DFT results

Q: What does MACE-MPA-0 (machine-learned potential) give for TaNbCo<sub>6</sub>Al<sub>4</sub> (space group I4/mmm) (ε<sub>biax</sub> = -2.25% in the (001) plane, all other strains zero)?
A: The strain energy per atom is 17.54 meV/atom and the average in-plane stress (σ<sub>xx</sub> + σ<sub>yy</sub>)/2 (tensile > 0) is -10.53 GPa.

Task: estimate the PET-MAD-S 1.6 (machine-learned potential) result for Li<sub>4</sub>OBr<sub>2</sub> (space group I4/mmm) (+2.25% axial strain along [110] at fixed cross-section).
Answer: strain energy per atom 1.795 meV/atom and stress along the uniaxial loading direction (positive for tension) 1.648 GPa

Q: What does PET-OMAD-S (machine-learned potential) give for ordered Ga<sub>0.25</sub>Al<sub>0.75</sub>N (space group Amm2) (ε<sub>biax</sub> = -1.5% in the (001) plane, all other strains zero)?
A: The strain energy per atom is 6.624 meV/atom and the average in-plane stress (σ<sub>xx</sub> + σ<sub>yy</sub>)/2 (tensile > 0) is -6.814 GPa.

Task: estimate the PET-MAD-S 1.6 (machine-learned potential) result for LaBN<sub>2</sub> (space group R-3m) (-2.25% equibiaxial strain in (10-10)).
Answer: strain energy per atom 10.19 meV/atom and average in-plane stress (σ<sub>xx</sub> + σ<sub>yy</sub>)/2 (tensile > 0) -4.455 GPa

Q: What does MACE-MPA-0 (machine-learned potential) give for FeAuF6 (space group R-3) (+1.6% biaxial strain in the (10-10) plane, other dimensions held)?
A: The strain energy per atom is -4.392 meV/atom and the average in-plane stress (σ<sub>xx</sub> + σ<sub>yy</sub>)/2 (tensile > 0) is 0.850 GPa.

Task: estimate the EAM (force field) result for WPtAg (space group P4/nmm) (+1.2% equibiaxial strain in (001)).
Answer: strain energy per atom 0.958 meV/atom and average in-plane stress (σ<sub>xx</sub> + σ<sub>yy</sub>)/2 (tensile > 0) 0.712 GPa

Task: estimate the r2SCAN meta-GGA result for MgY<sub>4</sub>Se<sub>7</sub> (space group Cm) (+3% axial strain along [010] at fixed cross-section).
Answer: strain energy per atom 8.785 meV/atom and stress along the uniaxial loading direction (positive for tension) 3.604 GPa

Q: What does r2SCAN meta-GGA give for PbSnSSe (space group R-3m) (-1% equibiaxial strain in (0001))?
A: The strain energy per atom is 1.375 meV/atom and the average in-plane stress (σ<sub>xx</sub> + σ<sub>yy</sub>)/2 (tensile > 0) is -0.823 GPa.